Calculated properties

| formula | space group | system | method | remark | result |
|---|---|---|---|---|---|
| H at an interstitial site in amorphous In-Hf oxide (In:Hf = 5:1 at. ratio) | - | 155-atom model no. 2 | DD-PBE0 + transition-state theory with r2SCAN prefactors | a learned potential made the glass; the activation energy is too high, to judge by measurements on In-Ga-Zn oxides | activation energy of the defect's diffusivity (charge +1, 100 to 400 °C) 1.12 eV; log10 of the diffusivity's Arrhenius prefactor in cm²/s (charge +1, 100 to 400 °C) -1.4 |
| amorphous Ga-Zn-O with Ga:Zn = 5:1 | - | O atom (bonded to 4 Ga; to 3 Ga without the defect; 3.07 Å from the defect) at an O vacancy (charge 0; the missing O was bonded to 3 Ga and 1 Zn; nearest metals Ga at 1.6 Å, Ga at 1.8 Å, Ga at 2.1 Å, Zn at 2.7 Å and Ga at 3.5 Å) | r²SCAN | such values missed their lab check; a learned potential made the glass; the sign means little, as η is near 1 | quadrupole coupling C_Q of ¹⁷O 2.36 MHz; field-gradient asymmetry η 0.91 |
| extra Ni atom in organosilicate glass (SiCOH) with one methyl group to three Si | - | total charge +2, E$_F$ halfway between the band edges, sample mean over cells with the metal at each cell's lowest-energy site | r2SCAN+rVV10 on r2SCAN geometries | not checked against measurements; the glass is a bond-switching model | solution energy (against bulk Ni) 4.48 eV; solution energy (against a free Ni atom) -0.37 eV |
| amorphous Ga-Zn-O with Ga:Zn = 1:2 | - | O atom (bonded to 3 Ga; 2.31 Å from the defect) at an O vacancy (charge 0; the missing O was bonded to 2 Ga and 1 Zn; nearest metals Zn at 1.5 Å, Ga at 1.9 Å, Ga at 2.4 Å, Ga at 2.9 Å and Zn at 3.2 Å) | LAK on r2SCAN geometries | such values missed their lab check; a learned potential made the glass; includes a lasting rearrangement of the glass | quadrupole coupling C_Q of ¹⁷O 5.19 MHz |
| ZrSi$_2$ | Cmcm, #63 | vacancy-mediated magnesium diffusion, substitutional on the Si site, bound to V_Si, lattice parameters c < a < b | RPBE on r2SCAN geometries | not checked against measurements; activation energies built on it missed their lab check | migration barrier (along [001]) 1.03 eV; upper bound on the migration barrier (within the (010) plane) 1.06 eV; upper bound on the migration barrier (in all three dimensions) 2.02 eV; top of the highest hop in which the guest moves (above the lowest guest-vacancy pair) 0.35 eV |
| gas-phase reaction TiCl3(O2CH) → TiCl3 + O2CH | - | - | CCSD(T)//PBE0-D3(BJ) | not checked against measurements; a large T1 diagnostic; the program warned about an electronic state | bond dissociation enthalpy at 298 K 401.3 kJ/mol |
| alpha-quartz SiO$_2$ | - | technetium-on-silicon substitution (Tc$_{\mathrm{Si}}$), charge 0, spin 1/2, about C2 symmetry, nucleus: Si with 4 O at 1.61 to 1.62 Å, 3.16 Å from the atom with the most spin, mean of 2 alike | HSE06 | the ground state is unsure; the isotropic part lacks core polarization | principal ²⁹Si hyperfine value (smallest in size) -17.3 MHz; principal ²⁹Si hyperfine value (middle in size) -17.5 MHz; principal ²⁹Si hyperfine value (largest in size) -22.6 MHz |
| an O vacancy with added H and F near the interface of orthorhombic Hf0.5Zr0.5O2(100) on amorphous SiO2 | - | 0.3 Å into the orthorhombic Hf0.5Zr0.5O2 from interface 1 | r²SCAN | one site in one model; not checked against measurements | binding energy (positive if bound) relative to a free H atom and a free F atom (Fermi level at mid-gap of orthorhombic Hf0.5Zr0.5O2) 7.45 eV; binding energy (positive if bound) relative to a free H atom and a free F atom (Fermi level at the CBM of orthorhombic Hf0.5Zr0.5O2) 7.99 eV |
| bare Ge(100), with buckled dimers (p(2×2)) | - | Ga atom (bonded to 3 C, and to Ge of the surface) of intact adsorbed GaMe3, coverage 0.78 per nm² | HSE06 ΔSCF on r2SCAN+rVV10 geometries | not checked against measurements; at best metastable, as a reacted form is lower | core-level Ga 2p3/2 binding-energy shift (relative to Ga bonded to 3 C in gaseous GaMe3) -3.01 eV |
| gaseous TiCl3(NHMe) | - | name: trichloro(methylamido)titanium | G0W0@ωB97X-D3(BJ)//ωB97X-D3(BJ) | not checked against measurements | binding energy of occupied level 1 (counted from the highest, with levels of like energy grouped) 10.2 eV; binding energy of occupied level 2 (counted from the highest, with levels of like energy grouped) 11.4 eV; binding energy of occupied level 3 (counted from the highest, with levels of like energy grouped) 11.9 eV; binding energy of occupied level 4 (counted from the highest, with levels of like energy grouped) 12.0 eV; binding energy of occupied level 5 (counted from the highest, with levels of like energy grouped) 12.4 eV; binding energy of occupied level 6 (counted from the highest, with levels of like energy grouped) 12.5 eV |
| zircon (ZrSiO$_4$) | - | vacancy–phosphorus complex (v$_{\mathrm{O}}$–P$_{\mathrm{Si}}$), charge 0, spin 1/2, about Cs symmetry, nucleus: O with 1 Si at 1.63 Å and 2 Zr at 2.16 to 2.19 Å, 2.16 Å from the atom with the most spin | HSE06 | - | isotropic ¹⁷O hyperfine coupling a 7.96 MHz; axial ¹⁷O hyperfine coupling b (A∥ = a + 2b) -1.54 MHz; quadrupole coupling eQVzz/h of ¹⁷O -2.98 MHz; field-gradient asymmetry η 0.89; net spin on the atom (in its Voronoi cell) 0.060 electrons; net s spin on the atom (in its PAW sphere) -0.001 electrons |
| amorphous Ga-Zn-O with Ga:Zn = 2:1 | - | O atom (bonded to 3 Ga; to 3 Ga and 1 Zn without the defect; 2.28 Å from the defect) at interstitial H (charge -1; as a hydroxyl; nearest metals Ga at 2.4 Å, Zn at 2.4 Å, Zn at 2.5 Å, Ga at 3.0 Å and Ga at 3.4 Å) | HSE06 on r2SCAN geometries | such values missed their lab check; a learned potential made the glass; metals trap two of the electrons; includes a lasting rearrangement of the glass | quadrupole coupling C_Q of ¹⁷O 4.90 MHz |
| single Pt adatom on Ti(0001) with both in-plane lattice constants reduced by 1.5% | - | - | transition-state theory on r2SCAN+rVV10 with PBEsol's prefactor | not checked against measurements | rate per path of hopping in the easiest direction (25 °C) 1.4e+09 s⁻¹; rate per path of hopping in the easiest direction (100 °C) 6.1e+09 s⁻¹; rate per path of hopping in the easiest direction (250 °C) 3.2e+10 s⁻¹; rate per path of hopping in the easiest direction (400 °C) 8.2e+10 s⁻¹ |
| reaction consuming 5 TiCl$_4$(g) and 13 SiH$_3$CH$_3$(g) and releasing 10 SiCl$_2$(g), 13 H$_2$(g) and 13 CH$_4$(g) per Ti$_5$Si$_3$(s) formed | - | - | CCSD(T) with measured sublimation enthalpies and rev-vdW-DF2's formation energy of the solid | - | reaction enthalpy at 298 K 11.27 eV |
| ordered GeSe$_{0.75}$S$_{0.25}$ | P$\bar{1}$, #2 | iodine-on-selenium substitution (I$_{\mathrm{Se}}$), ordered alloy, Wyckoff position 2i, coordinated by 3 Ge at an average distance of 2.57 Å | r2SCAN+rVV10 | - | Bader charge of the I atom (defect charge +1) -0.34 e; Bader charge of the I atom (defect charge -1) -0.42 e |
| 4H-SiC(000$\bar{1}$) slab whose top C atoms each carry one H, after adsorbing 3.1 HCl per nm² | - | reaction HCl(g) → HCl(surface, split or whole), lateral cell area of 0.98 nm² | rev-vdW-DF2//r2SCAN+rVV10 | r2SCAN+rVV10 missed its lab check on metals; a rebuilt layer, which a real surface needn't reach; on the hexagonally stacked one of this polytype's two terraces | mean reaction energy (from zero up to this coverage) -0.64 eV; mean reaction energy (from 2.0 per nm² up to this coverage) -1.11 eV |
| monoclinic ZrO$_2$ | - | magnesium–chlorine complex (Mg$_{\mathrm{Zr}}$–Cl$_{\mathrm{O}}$), charge 0, spin 1/2, on the O site with 3 Zr at a mean 2.09 Å, about C1 symmetry, nucleus: O with 3 Zr at 2.05 to 2.13 Å, 2.69 Å from the atom with the most spin | HSE06 | this charge is never the stable one | net p spin on the atom (in its PAW sphere) 0.027 electrons |
| (NH$_2$ + H)/AlN(10$\bar{1}$0) at full coverage (one NH$_2$ atop each surface Al, one H atop each surface N) | - | band of the antisymmetric Al-N stretch of NH bonded to three Al (one mode per cell) at the reacting site after the step N-H* + HfCl4 → N-HfCl3* + HCl, lateral cell size 0.9 nm² | HSE06-D3(BJ) | the product may have lower forms | mean length of the stretching bonds 1.878 Å |
| rhombohedral perovskite LaAlO$_3$ | - | titanium-on-aluminum substitution (Ti$_{\mathrm{Al}}$), charge +1, atom: O with 1 Al at 1.91 Å, 1 Ti at 1.94 Å and 4 La at 2.53 to 2.94 Å, 1.9 Å from the defect | PBEsol ΔSCF on r2SCAN geometries | such values missed their lab check | core-level O 1s binding-energy shift (relative to the perfect crystal) 0.28 eV |
| clean Ir(111) | - | band of the skeletal bend at CH bonded to two C and Pt (mixed with the skeletal bend at C bonded to three C; the lower in wavenumber of 2 such; 2 modes per cell) at the reacting site after the step Pt(MeCp)Me3 → Pt(MeCp)Me2* + Me*, lateral cell size 1.0 nm² | r2SCAN+rVV10 | such values missed their lab check in r2SCAN+rVV10; other bonds also changed, which the equation doesn't show; the product may have lower forms | harmonic wavenumber (intensity-weighted mean) 311 cm-1; harmonic wavenumber with D in place of H 285 cm-1 |
| rutile MgF2 | P42/mnm | Nb on Mg's site | r2SCAN with HSE06 band edges | a further charge may be stable | highest stable charge 3 e; lowest stable charge 0.00 e |
| encounter complex for gas-phase conversion of Ga(C$_2$H$_5$)(CH$_3$)$_2$ and Al(CH$_3$)$_3$ into Ga(CH$_3$)$_3$ and Al(C$_2$H$_5$)(CH$_3$)$_2$ by ligand exchange | - | multiplicity = 1 | ωB97X-D3(BJ) | - | Al-C distance (bond that the reaction forms) 3.68 Å; Al-C Mayer bond order (bond that the reaction forms) 0.00 |
| amorphous Si$_{40}$C$_{44}$H$_{60}$ (SiC:H, [H] = 42 at.%) | - | reaction Si-H + CH3OH → Si-OCH3 + H2 of one molecule with one Si-H bond, at one 1.5 Å bond picked for a low transition state and for a low product, with the attacked Si bonded to 1 H and 3 C, and the leaving H to 1 Si | PBE0-D3(BJ) on r2SCAN+rVV10 geometries | the same calculation in r2SCAN+rVV10 missed its lab check on reaction energies; the glass is a bond-switching model | reaction energy (from the free gas and the empty glass, with the by-product removed to the gas, negative if favourable) -0.91 eV |
| alpha-Al$_2$O$_3$ | R$\bar{3}$c, #167 | chlorine–chlorine complex (Cl$_{\mathrm{O}}$–Cl$_{\mathrm{O}}$), charge-state-specific ground-state geometry | HSE06 | not checked against measurements | relaxation volume (charge +2, Fermi level at the valence band top) 25.1 Å³; relaxation volume (charge +2, Fermi level at the conduction band bottom) 41.5 Å³; slope of the formation energy with tensile biaxial strain in the (001) plane (charge +2, Fermi level at the valence band top) -381 meV/%; slope of the formation energy with tensile strain under uniaxial stress along [100] (charge +2, Fermi level at the valence band top, minimum over orientations) -162 meV/%; slope of the formation energy with tensile strain under uniaxial stress along [100] (charge +2, Fermi level at the valence band top, maximum over orientations) -113 meV/% |
| TaSi2 | P6222 | free-standing 0.66 nm thick (0001) film, 3 atomic layers, 300 K, current along [10-10] | r²SCAN | not checked against measurements | ballistic conductance per width 6.37 G₀/nm; ballistic conductance per cross-sectional area 0.752 ×10¹⁵ S/m²; ratio to the bulk's ballistic conductance per area 2.12; ratio to the bulk's conductivity (at the same constant relaxation time) 1.80 |
| amorphous phase of In-Ga-Zn-O with 1:1:2 cation stoichiometry | - | In atom (bonded to 5 O; 3.07 Å from the defect) at interstitial H (charge -1; as a hydroxyl; nearest metals Ga at 2.3 Å, Zn at 2.4 Å, In at 3.0 Å, Ga at 3.1 Å and In at 3.1 Å) | LAK on r2SCAN geometries | such values missed their lab check, which had only other elements; a learned potential made the glass; it may ionize in a larger cell; metals trap two of the electrons, and in HSE06 such forms are almost never as stable as charge +1 | quadrupole coupling C_Q of ¹¹⁵In -220 MHz |
| amorphous In-Ga-Zn oxide (In:Ga:Zn = 1:4:1) | - | O atom (neighbours Ga at 1.87 Å (which has 4 O), Ga at 1.89 Å (5 O), Ga at 2.14 Å (6 O)), defect-free, quenched sample 6 | LAK ΔSCF on r2SCAN geometries | not checked against measurements; a learned potential made the glass | core-level O 1s binding-energy shift (relative to its element's mean in the defect-free film) -0.47 eV |
| RuSi | Pm$\bar{3}$m, #221 | [100] tensile test at a constant confining pressure of 8 GPa, other stresses relaxed, stress and strain measured from the hydrostatically compressed state | r²SCAN | past the first instability in r2SCAN | shortest Ru-Ru distance (among the unstrained crystal's neighbours, at the highest stress) 2.81 Å; longest Ru-Ru distance (among the unstrained crystal's neighbours, at the highest stress) 3.20 Å; shortest Si-Si distance (among the unstrained crystal's neighbours, at the highest stress) 2.81 Å; longest Si-Si distance (among the unstrained crystal's neighbours, at the highest stress) 3.20 Å; shortest Ru-Si distance (among the unstrained crystal's neighbours, at the highest stress) 2.55 Å; longest Ru-Si distance (among the unstrained crystal's neighbours, at the highest stress) 2.55 Å |
| beta-Ga2O3 | C2/m | P on O's site, on the O site with 4 Ga neighbours at a mean 2.01 Å, and after taking an electron on the O site with 3 Ga neighbours at a mean 1.87 Å, net spin 0 μB at charge +7 and 1 μB at charge +6 | HISS | it has rearranged away from the named sites; the same atoms are lower as another defect; one charge is never the lowest (negative U); an unsure charge correction; one vibration describes it poorly; from an extrapolated curve; such barriers missed their lab check, and real ones can be far lower | classical capture barrier from the configuration-coordinate curves (electron capture at charge +7) 0.01 eV; Marcus capture barrier (electron capture at charge +7) 0.01 eV |
| low-density a-InGaZnO$_4$ model with ρ = 5.24 g·cm⁻³ | - | O atom (bonded to 1 In, 1 Ga and 1 Zn; 3.32 Å from the defect) at an O vacancy with one H 2.5 Å away (charge -1; as H on metal; the missing O was bonded to 2 In and 2 Zn; the metals nearest to the vacant site are In at 1.7 Å, Zn at 1.8 Å, In at 2.1 Å, Zn at 2.3 Å and Ga at 3.4 Å) | r²SCAN | not checked against measurements; a learned potential made the glass; it may ionize in a larger cell; metals trap two of the electrons, and in HSE06 such forms are almost never as stable as charge +1; without the cell's charged background, about 0.2 eV higher per unit of positive charge; with the core hole its sign may differ | initial-state O 1s binding-energy shift (relative to its element's mean in the defect-free film) -0.68 eV; initial-state O 1s binding-energy shift (relative to the same atom without the defect) -0.17 eV |
| amorphous In-Ga oxide (In:Ga = 2:1) | - | O atom (bonded to 4 In; 2.99 Å from the defect) at interstitial H (charge -1; as H on metal; nearest metals Ga at 1.6 Å, In at 2.1 Å, In at 2.6 Å, In at 3.2 Å and In at 3.5 Å) | r²SCAN | not checked against measurements; a learned potential made the glass; usually not the lowest form at this charge; without the cell's charged background, about 0.2 eV higher per unit of positive charge; with the core hole its sign may differ | initial-state O 1s binding-energy shift (relative to its element's mean in the defect-free film) 0.13 eV; initial-state O 1s binding-energy shift (relative to the same atom without the defect) -0.06 eV |
| one Sc atom on free-standing monolayer 1T-HfSe2 with two Se vacancies, one in each face and as close as they can be | - | where it lands, in a periodic sheet of 46 atoms | r2SCAN+rVV10 | the spin state depends on the k-mesh | highest filled level relative to the vacuum (on the atom's side) -4.44 eV; lowest empty level relative to the vacuum (on the atom's side) -4.34 eV |